DFT results

According to optB88-vdW//r²SCAN+rVV10, the reaction Hf(MeCp)2Me(OMe) → Hf(MeCp)2(OMe)* + Me* (Hf(MeCp)2Me(OMe) = methoxo(methyl)bis(methylcyclopentadienyl)hafnium) at a full inhibitor layer of butanal (bound by butanal → C4H7O* + ½ H2; 4.0 per nm²) on bare W(110) slab (supercell area of 1.48 nm²) (remark: not checked against measurements) has a reaction energy (from the separated reactants to the adsorbed products) of 1.21 eV.

According to optB88-vdW//r²SCAN+rVV10, the reaction MoO2Cl2 → MoOCl2* + O* at a full inhibitor layer of acetylacetone (enol) (bound by Hacac → C5H7O2* + ½ H2; 2.7 per nm²), less one molecule per cell, on bare Co(0001) (1.47 nm² cell) (remark: not checked against measurements) has a reaction energy (from the separated reactants to the adsorbed products) of -1.55 eV.